Computed values

Formula	Space group	Functional	Remark	Result	expt.
P6/mmm CoSn(0001) on Fm-3m ScSe(100)	-	r2SCAN+rVV10	-	interfacial work of separation 2.13 J/m^2; minimum distance across the interface d_min 2.21 angstrom; Φ(CoSn) − Φ(ScSe) 1.70 eV	-
SiGe(110) with a HfSi2 overlayer	-	r2SCAN with HSE06 band edges	-	ΦBn 0.589 eV; ΦBp 0.445 eV	-
orthorhombic CrB(111) on Ruddlesden-Popper Ba2ZrS4(001)	-	r2SCAN+rVV10	-	minimum distance across the interface d_min 1.93 angstrom; interface dipole potential step ΔV 2.56 eV	-
fcc Ag(110)/rhombohedral RbSmS2(10-14) interface	-	r2SCAN+rVV10 with HSE06 band edges	this method failed a lab check: a barrier's change between two metals on one substrate; 4f levels left out	ΦBn 0.669 eV; ΦBp 2.42 eV	-
cubic BaO(100)/tetragonal NaMgAs(001) heterostructure	-	r2SCAN+rVV10 with HSE06 band edges	-	valence band lineup (BaO measured from NaMgAs) -1.75 eV; conduction band lineup (BaO measured from NaMgAs) -0.282 eV	-
Mg2Ir5BeB2	P4/mbm	r²SCAN	-	G 114 GPa; Young's modulus 295 GPa	-
orthorhombic Na2PtO2(001)/orthorhombic Cs2Se3(010) heterostructure, coincidence cell 3	-	r2SCAN+rVV10 with HSE06 band edges	-	valence band lineup (Na2PtO2 measured from Cs2Se3) 0.351 eV; conduction band lineup (Na2PtO2 measured from Cs2Se3) 1.90 eV	-
Fm-3m Ni(100) on Pca21 ZrO2(110), fit 2	-	r2SCAN+rVV10 with HSE06 band edges	this method failed a lab check: a barrier's change between two metals on one substrate	ΦBn 2.33 eV; ΦBp 3.17 eV	Ni on ZrO2: Schottky barrier for electrons 3.2 eV (ALD film on (100) Si, internal photoemission), Schottky barrier for holes 3.76 eV (single crystal, (001) face, yttria-stabilised substrate, 0.5 monolayer Al at interface, XPS)
orthorhombic ZrSi(010) on C49 ZrSi2(010)	-	r2SCAN+rVV10	-	interfacial work of separation 4.17 J/m^2; minimum distance across the interface d_min 2.39 angstrom; Φ(ZrSi) − Φ(ZrSi2) 0.344 eV	-
PbCl2-type CaF2	-	an optimally tuned hybrid (PBE-based)	-	calculated difference between the minimum direct gap and the fundamental gap with the optimally tuned hybrid functional 0.00 eV; tuned percentage of short-range HF exchange 43.9 %; position variance ⟨r²⟩ − ⟨r⟩² of the tuning Wannier function 0.64 Å²	-
cubic RhSi(100) on tetragonal PrOI(001)	-	r2SCAN+rVV10	this method failed a lab check: work of separation	interfacial work of separation 0.374 J/m^2	-
Cmce Ba5Sb4(100) on F-43m DyNiSb(100)	-	r2SCAN+rVV10	-	interfacial work of separation 1.36 J/m^2; minimum distance across the interface d_min 2.56 angstrom; interface dipole potential step ΔV 0.375 eV	-
Pn-3m Cu2O(110) on I-42d AgAlSe2(101)	-	r2SCAN+rVV10	-	interfacial work of separation 0.964 J/m^2; minimum distance across the interface d_min 1.79 angstrom; interface dipole potential step ΔV -0.0589 eV	-
junction between In0.375Ga0.625P0.25Sb0.75 and GaSb, (001) orientation, at the in-plane lattice constant of GaSb	-	HSE06 with spin–orbit coupling	-	conduction band lineup (GaSb measured from In0.375Ga0.625P0.25Sb0.75) 0.233 eV; valence band lineup (In0.375Ga0.625P0.25Sb0.75 measured from GaSb) -0.106 eV; calculated Eg(In0.375Ga0.625P0.25Sb0.75) 0.462 eV; calculated Eg(GaSb) 0.589 eV	-
monolayer In2Se3-tet stacked on monolayer WSi2N4	-	r2SCAN+rVV10	-	interlayer binding energy 16.1 meV/Å²; vertical distance between the layers 3.36 angstrom; potential step due to the interface dipole 0.114 eV	-
Co3Ta electrode on a-HfO2	-	r2SCAN with HSE06 band edges	a learned potential made the glass; doubtful	ΦBp 3.84 eV	-
Fe7GaAl4	Cm, #8	r²SCAN	-	formation enthalpy -0.16 eV per atom	-
fcc Au(111) on cubic GaP(111)A, coincidence cell 2	-	r2SCAN+rVV10	this method failed a lab check: work of separation	interfacial work of separation 1.77 J/m^2	-
R-3m NaHF2(01-12) on Fd-3m Si(100), fit 2	-	r2SCAN+rVV10	-	interfacial work of separation 0.318 J/m^2; minimum distance across the interface d_min 1.75 angstrom; interface dipole potential step ΔV -1.81 eV	-
PbSb2O6-type SrSb2O6	P-31m, #162	r²SCAN	-	W_adh with Ag(001) (DFT, r²SCAN) 0.19 J/m^2; specific interfacial energy in contact with silver (001) using the r2SCAN functional 1.74 J/m^2; wetting ratio Wad/2γ with Ag(001) (r²SCAN) 0.09	-
ZrNCl on Mo0.75W0.25S2	-	r2SCAN+rVV10 with HSE06 band edges	this method failed a lab check: barrier for holes	valence band lineup (Mo0.75W0.25S2 measured from ZrNCl) 1.24 eV	-
hexagonal K3Sb(0001)/cubic CdS(110) heterostructure	-	r2SCAN+rVV10 with HSE06 band edges	-	valence band lineup (K3Sb measured from CdS) 2.20 eV; conduction band lineup (K3Sb measured from CdS) 0.957 eV	-
Ti3NbC4	Pm-3m	r²SCAN	-	formation enthalpy -0.92 eV per atom	-
hexagonal WC(10-10) on orthorhombic TiSi(110)	-	r2SCAN+rVV10	-	interfacial work of separation 3.49 J/m^2; minimum distance across the interface d_min 1.86 angstrom; Φ(WC) − Φ(TiSi) 1.39 eV	-
spinel Mg2GeO4(111)/cubic Rb2Te(111) heterostructure	-	r2SCAN+rVV10 with HSE06 band edges	-	valence band lineup (Mg2GeO4 measured from Rb2Te) -1.09 eV; conduction band lineup (Mg2GeO4 measured from Rb2Te) 1.64 eV	-
tetragonal Pb2ZrTiO6(110) [perovskite (100)]/orthorhombic SiSe2(110) heterostructure, coincidence cell 2	-	r2SCAN+rVV10 with HSE06 band edges	-	valence band lineup (Pb2ZrTiO6 measured from SiSe2) 0.330 eV	-
SrMgAg2	Pnma, #62	r²SCAN	-	B0 40 GPa	-
cubic NiAl(110)/enargite-type Cu3PSe4(010) interface	-	r2SCAN+rVV10 with HSE06 band edges	this method failed a lab check: a barrier's change between two metals on one substrate	ΦBn 0.607 eV; ΦBp 0.465 eV	-
NbRh electrode on a-ZrO2	-	r²SCAN	a learned potential made the glass; this method failed a lab check: effective work function on HfO₂	effective work function 4.08 eV	-
kesterite Cu2ZnGeTe4(001) on cubic InP(100)	-	r2SCAN+rVV10	-	interfacial work of separation 1.61 J/m^2; minimum distance across the interface d_min 2.24 angstrom; interface dipole potential step ΔV 0.970 eV	-
Si(001) with a C49-TiSi2 overlayer	-	r2SCAN with HSE06 band edges	this method failed a lab check: a barrier's change on adding atoms	ΦBn 0.532 eV; ΦBp 0.587 eV	-
R3m GeTe(11-20) on P63/m Si3N4(11-20)	-	r2SCAN+rVV10 with HSE06 band edges	-	valence band lineup (GeTe measured from Si3N4) 3.04 eV; conduction band lineup (GeTe measured from Si3N4) -2.04 eV	-